First-principles data

rock-salt NbC / PBEsol / intrinsic resistivity at 300 K 18.0 micro-ohm cm [experimental value: resistivity = 19 μΩ cm]